Q: What does PBEsol give for InVC2 (R3m) ((11-20) biaxial strain, ε = +3%)?
A: The ε⊥ (normal to the (11-20) plane) is -2.559 %.

Task: estimate the PBE result for TaSi2C3 (P3m1) ((11-20) biaxial strain, ε = +1%).
Answer: ε⊥ (normal to the (11-20) plane) -0.448 %

Q: What does PBEsol give for Zr3Al3C5 (P63/mmc) ((11-20) biaxial strain, ε = -1.2%)?
A: The ε⊥ (normal to the (11-20) plane) is 0.638 %.

Q: What does PBEsol give for corundum-type In2O3 (R-3c) (-1% biaxial strain in the (11-20) plane)?
A: The ε⊥ (normal to the (11-20) plane) is 0.939 %.

Task: estimate the PBEsol result for wurtzite SiGe (P63mc) (-2.4% biaxial strain in the (11-20) plane).
Answer: ε⊥ (normal to the (11-20) plane) 1.364 %

Task: estimate the PBE result for HgSiN2 (P3m1) ((11-20) biaxial strain, ε = -2.4%).
Answer: ε⊥ (normal to the (11-20) plane) 2.635 %

Q: What does PBE give for CdSnO3 (cadmium metastannate) (R32) ((11-20) biaxial strain, ε = +1.5%)?
A: The ε⊥ (normal to the (11-20) plane) is -1.516 %.

Q: What does PBEsol give for Cd2ZnSe3 (P3m1) (-0.75% biaxial strain in the (11-20) plane)?
A: The ε⊥ (normal to the (11-20) plane) is 0.832 %.

Q: What does PBE give for AuCuSnBi (P3m1) (-2% biaxial strain in the (11-20) plane)?
A: The ε⊥ (normal to the (11-20) plane) is 2.626 %.

Task: estimate the LDA result for CaZnO2 (P3m1) ((11-20) biaxial strain, ε = -1.5%).
Answer: ε⊥ (normal to the (11-20) plane) 2.008 %

Q: What does PBE give for NiAs-type PtSb (P63/mmc) ((11-20) biaxial strain, ε = +2%)?
A: The ε⊥ (normal to the (11-20) plane) is -2.546 %.

Q: What does PBE give for calcite-type scandium orthoborate (R-3c) ((11-20) biaxial strain, ε = -1%)?
A: The ε⊥ (normal to the (11-20) plane) is 0.708 %.

Task: estimate the PBE result for InB2P3 (R3) (+1% biaxial strain in the (11-20) plane).
Answer: ε⊥ (normal to the (11-20) plane) -0.536 %

Q: What does PBE give for GeSi2C3 (P63mc) ((11-20) biaxial strain, ε = -0.8%)?
A: The ε⊥ (normal to the (11-20) plane) is 0.282 %.

Q: What does PBEsol give for YSc4In2N7 (R3m) (-3% biaxial strain in the (11-20) plane)?
A: The ε⊥ (normal to the (11-20) plane) is 1.849 %.

Q: What does PBE give for Ag5Pb2O6 (P-31m) ((11-20) biaxial strain, ε = -1.5%)?
A: The ε⊥ (normal to the (11-20) plane) is 1.940 %.